Computed values

formula & space group & case & theory & result \\
\hline
tetragonal MgPd$_4$Pt$_4$ & I4/mmm & - & r²SCAN & asymmetry parameter of the electric field gradient at Pd 0.75 \\
orthorhombic PdPt$_6$Sb$_2$ & Immm & - & r²SCAN & asymmetry parameter of the electric field gradient at Pd 0.41 \\
orthorhombic CaLaNi$_2$Pt$_6$B$_2$ & Cmmm & - & r²SCAN & asymmetry parameter of the electric field gradient at Ni 0.39 \\
monoclinic AgSbTeSe & Cm & 121Sb nuclear gamma resonance (NGR) spectrum & r2SCAN+rVV10 & asymmetry parameter of the electric field gradient at Sb 0.05 \\
tetragonal TiFeCo$_2$Ir$_2$Al$_2$ & P$\bar{4}$m2 & - & r²SCAN & asymmetry parameter of the electric field gradient at Co 0.45; highest-frequency Co NQR line 0.521 MHz; electric field gradient V$_{zz}$ at Ir -5.15 ×10²¹ V/m²; asymmetry parameter of the electric field gradient at Ir 0.97 \\
tetragonal Ba$_2$Pt$_4$In$_3$Sn & P$\bar{4}$m2 & - & r²SCAN & asymmetry parameter of the electric field gradient at Ba 0.13 \\
tetragonal Nb$_2$NiAu & P4/mmm & - & r²SCAN & asymmetry parameter of the electric field gradient at Nb 0.44 \\
orthorhombic HfIrZn & Cmcm & - & r²SCAN & asymmetry parameter of the electric field gradient at Hf 0.55; highest-frequency Hf NQR line 262 MHz; electric field gradient V$_{zz}$ at Ir -1.48 ×10²¹ V/m²; asymmetry parameter of the electric field gradient at Ir 0.48 \\
orthorhombic ScZrPt$_4$Si$_2$ & Amm2 & - & r²SCAN & asymmetry parameter of the electric field gradient at Zr 0.22 \\
hexagonal MgAuAl & P$\bar{6}$2m & - & r²SCAN & asymmetry parameter of the electric field gradient at Mg 0.20 \\
tetragonal CsK$_2$IrO$_4$ & I4/mmm & - & r²SCAN & asymmetry parameter of the electric field gradient at O 0.53 \\
orthorhombic MoPd$_2$Pt$_3$ & Cmmm & - & r²SCAN & asymmetry parameter of the electric field gradient at Mo 0.80 \\
orthorhombic Pd$_5$AgAu$_2$ & Pbam & - & r²SCAN & asymmetry parameter of the electric field gradient at Ag 0.30; electric field gradient V$_{zz}$ at Au -1.88 ×10²¹ V/m²; asymmetry parameter of the electric field gradient at Au 0.40; magnitude of e²qQ/h at the Au site 24.8 MHz; highest-frequency Au NQR line 12.7 MHz \\
orthorhombic TaIrB$_3$ & Cmcm & - & r²SCAN & asymmetry parameter of the electric field gradient at Ta 0.21; electric field gradient V$_{zz}$ at Ir -10.7 ×10²¹ V/m²; asymmetry parameter of the electric field gradient at Ir 0.74 \\
triclinic Mn$_2$RuIr$_6$ & P$\bar{1}$ & - & r²SCAN & asymmetry parameter of the electric field gradient at Ru 0.36 \\
hexagonal Y$_3$Ir$_9$Sn$_3$Si$_2$ & P$\bar{6}$2m & - & r²SCAN & asymmetry parameter of the electric field gradient at Y 0.05 \\
orthorhombic VPd$_2$Pt$_5$ & Pbam & - & r²SCAN & asymmetry parameter of the electric field gradient at V 0.23 \\
orthorhombic La$_3$Co & Pnma & - & r²SCAN & asymmetry parameter of the electric field gradient at Co 0.17 \\
tetragonal La$_2$Au$_2$Bi & P4/mbm & - & r2SCAN+rVV10 & asymmetry parameter of the electric field gradient at La 0.24; electric field gradient V$_{zz}$ at Au -11.6 ×10²¹ V/m²; asymmetry parameter of the electric field gradient at Au 0.93 \\
monoclinic FeCoPt$_3$ & P2$_1$/m & - & r²SCAN & asymmetry parameter of the electric field gradient at Fe 0.94 \\
YPd4Au2 & I4/mmm & - & r²SCAN & asymmetry parameter of the electric field gradient at Pd 0.18 \\
RbTlAu2S2 & Amm2 & - & r2SCAN+rVV10 & asymmetry parameter of the electric field gradient at Tl 0.38 \\
monoclinic Pd$_2$CuAu$_2$ & C2/m & - & r²SCAN & asymmetry parameter of the electric field gradient at Pd 0.10 \\
orthorhombic TaPt$_5$ & Cmmm & - & r²SCAN & asymmetry parameter of the electric field gradient at Ta 0.57 \\